Computed values

At the level of a mean-field microkinetic model on RPBE//rev-vdW-DF2 (worse than guessing on published processes), thermal ALD of Ni2Al3 on Al-terminated Ni2Al3(10-11) from Ni(EtCp)2, then Al(CH3CH(CH2)CH3)3 (doses: 10 Pa for 2 s then 100 Pa for 10 s, with 5 s purges) (remark: this model missed its lab check; the model has no sink for the precursor's carbon, so any that stays limits growth; no growth of Ni2Al3; that may be false, as this functional puts deposition too far uphill) shows a net growth per cycle (GPC) of Al at 400 °C of 0.00 atoms/nm² and a net growth per cycle (GPC) of Ni at 400 °C of 0.00 atoms/nm². At the level of a mean-field microkinetic model on optB88-vdW//rev-vdW-DF2 (worse than guessing on published processes), NiAl growth by thermal ALD (Ni(PF3)4 → Al(CH3CH(CH2)CH3)3) on NiAl(110) with Al/Ni termination (doses: 10 Pa for 2 s then 100 Pa for 10 s, with 5 s purges) (remark: this model missed its lab check; no growth of NiAl, with solid C favoured; that may be false, as this functional puts deposition too far uphill; not yet steady) shows a net growth per cycle (GPC) of Al at 200 °C of 0.00 atoms/nm².